Co8Sn (space group I4/mmm) by r2SCAN -> energy of formation 0.10 eV/atom